{"formula": "wurtzite GaN", "case": "V_Ga–In_Ga center, charge 0, spin 3/2, about Cs symmetry, nucleus: Ga with 4 N at 1.93 to 1.94 Å, 1.94 Å from the atom with the most spin", "xc": "DD-PBE0 on HSE06 geometries", "quadrupole coupling eQVzz/h of ⁶⁹Ga [MHz]": 9.04, "net spin on the atom (in its Voronoi cell) [electrons]": -0.002}
{"formula": "hydroxylated m-ZrO2(001) (7.5 bridging OH/nm²) after adsorption of 3.7 HF/nm²", "case": "1.07 nm^2 surface supercell", "xc": "r2SCAN+rVV10", "mean Bader charge (added H bonded to 1 O) [e]": 0.61, "mean H-O bond length (added H bonded to 1 O) [Å]": 0.964}
{"formula": "interstitial hydrogen in amorphous indium gallium zinc oxide (In:Ga:Zn = 1:4:1)", "case": "independent structural model 7 with 174 atoms", "xc": "r2SCAN + transition-state theory", "remark": "a learned potential made the glass; the activation energy is too high, to judge by measurements", "log10 of the defect's diffusivity in cm²/s (at 100 °C, Fermi level at the conduction band minimum, with trapping at charge -1)": -17.9}
{"formula": "interstitial Ta in amorphous SiO2", "case": "charge q = +3, EF − E_VBM = Eg/2, mean of the per-cell minimum-energy sites", "xc": "r²SCAN", "remark": "not checked against measurements; a learned potential made the glass", "solution energy (against bulk Ta) [eV]": 6.52, "solution energy (against a free Ta atom) [eV]": -1.40}
{"formula": "anatase O2Ti", "sg": "I41/amd", "case": "point defect Zn_Ti, μ_tot(q = +2) = 2 μB, μ_tot(q = +1) = 1 μB", "xc": "HSE06", "remark": "the same atoms are lower as another defect", "mass-weighted displacement ΔQ between the charge states (+2/+1) [amu^½ Å]": 2.28, "largest displacement of an atom between the charge states (+2/+1) [Å]": 0.16}
{"formula": "gaseous CH2FCl", "case": "name: chlorofluoromethane", "xc": "binary-encounter-Bethe (BEB) theory on G0W0 levels//ωB97X-D3(BJ)", "remark": "not checked against measurements", "electron energy at the peak of the ionization cross section [eV]": 84}
{"formula": "Si dangling bond (backed by two C and one N) with added SH near the interface of nitrided SiO2 on 4H-SiC(11-20)", "case": "0.7 Å deep in the 4H-SiC, measured from interface 2", "xc": "TASK", "remark": "one site in one model; shallow levels aren't counted; a lower structure may be missing", "stable charge across the gap of 4H-SiC [e]": 0.00}
{"formula": "NiSi2", "sg": "Fm-3m", "case": "Sb on Si's site, rich limits set by the pure elements or spontaneous vacancies, ignoring other compounds", "xc": "optB86b-vdW on r2SCAN geometries", "remark": "not checked against measurements", "solution energy (Ni-rich, Sb from bulk Sb) [eV]": 1.28, "solution energy (Si-rich, Sb from bulk Sb) [eV]": 1.77}
{"formula": "reaction HCl* → Cl* + H* on Si-terminated MnP-type RhSi(011) (axes b < a < c) precovered with 15.2 F per nm²", "case": "cell cross-section 1.58 nm^2", "xc": "r2SCAN+rVV10//rev-vdW-DF2", "remark": "the same calculation in rev-vdW-DF2 missed its lab check on clean surfaces' barriers; the layer has a lower arrangement that the search missed; the surface itself rearranges; the layer rearranges into a lower form than its reference; may include a further rebuilding of the surface; the layer is metastable; only an estimate, as no saddle converged; a reactant or product has no intact minimum", "energy of the transition state relative to the gas-phase reactant [eV]": -0.08, "energy of the transition state less that on the clean surface, both relative to the gas [eV]": 0.18}
{"formula": "the aqueous oxidation of the Ge-Ge bond of GeH2(GeH3)-GeH3 (a cluster model of germanium) by H2O2", "case": "no further explicit waters, etchant at 1 mol/L, one-step oxidation", "xc": "LC-ωPBE-D3(BJ)/SMD//B3LYP-D4", "remark": "this method missed its lab check", "Gibbs energy of the reactant complex relative to the separated reactants (25 °C) [kJ/mol]": 23.1, "Gibbs energy of the product complex relative to the separated reactants (25 °C) [kJ/mol]": -331.0}
{"formula": "Si0.5Ge0.5(100)-(2×1), with one Cl on each dimer atom", "case": "Si atom (in C6H16NSi; bonded to 2 H and N, and to Cl of the surface) of reacted SiH3(NiPr2) (split into C6H16ClNSi (with Cl from the slab, with no bond to the surface) and H (on Ge)), coverage 0.82 per nm²", "xc": "r2SCAN+rVV10", "remark": "one random arrangement of the alloy; other products may be lower", "bond length Si-H [Å]": 1.48, "bond length Si-N [Å]": 1.70, "bond length Si-Cl (to the surface) [Å]": 2.09, "height above the adsorbate-free surface's top heavy atom [Å]": 1.8}
{"formula": "clean AlAs(001)-c(4×4)β", "case": "reaction Sb2(g) → Sb2* (adsorption of a growth species), 1.28 nm² cell", "xc": "r2SCAN+rVV10", "remark": "a bond of the slab itself opens; includes a rearrangement of the surface", "shortest bond from the adsorbed Sb to the surface's As [Å]": 2.63}
{"formula": "zinc-blende InP", "sg": "F-43m", "case": "point defect Os_In, μ_tot(q = +1) = 0 μB, μ_tot(q = 0) = 1 μB", "xc": "HISS + one-dimensional multiphonon theory with HSE06 coupling", "remark": "from an extrapolated curve; other routes probably dominate; such values missed their lab check badly, and real capture can be far faster", "direct multiphonon capture cross-section at 300 K (electron capture at charge +1) [cm²]": 1.3e-18}
{"formula": "transition state in the aqueous cleavage of the Ge-Si bond of Ge(SiH3)2(OH)-SiH3 (a cluster model of SiGe) by HF with H3O⁺", "case": "3 further explicit waters, etchant at 1 mol/L, its parts already together, direct path with no adduct; at this point: Ge-F forms, Ge-Si breaks and 2 H transfers", "xc": "B3LYP-D4/C-PCM", "Ge-Si distance (bond to the leaving group) [Å]": 3.398, "magnitude of the imaginary frequency [cm-1]": 883, "Ge-F distance (forming bond) [Å]": 1.843, "angle between the forming bond and the bond to the leaving group [degrees]": 159}
{"formula": "Co(0001) (clean surface)", "case": "surface Co atom (bonded to 9 Co, and to B of the adsorbate; level with the adsorbate-free surface's top heavy atom) beside the adsorbed product of the step B2H6 → H* + B2H5* (B2H6 dissociates at its B-H bond), surface coverage 1.19 nm⁻²", "xc": "PBEsol ΔSCF on r2SCAN+rVV10 geometries", "remark": "its lab check passed, but had no case like this; its calibration, in a metal, may not carry over; the product may have lower forms; about the mean of a spin-split line", "core-level Co 2p3/2 binding energy (from the Fermi level, calibrated to one measured line) [eV]": 778.23}
{"formula": "hydroxylated monoclinic HfO2(-111), with 2.3 terminal OH and 2.3 bridging OH per nm²", "case": "reaction Co(CO)3(NO) → Co(CO)2(NO)* + CO (neutral ligand's displacement), 1.31 nm² cell", "xc": "transition-state theory on rev-vdW-DF2//r2SCAN+rVV10", "remark": "not checked against measurements; a higher saddle may lie on the way; the products lie above the transition state", "log10 of the rate of crossing the barrier in s⁻¹ (from the gas at 1 Torr, per free site, 100 °C)": -5.9, "log10 of the rate of crossing the barrier in s⁻¹ (from the gas at 1 Torr, per free site, 200 °C)": -4.5, "log10 of the rate of crossing the barrier in s⁻¹ (from the gas at 1 Torr, per free site, 300 °C)": -3.6, "log10 of the rate of crossing the barrier in s⁻¹ (from the gas at 1 Torr, per free site, 400 °C)": -2.9}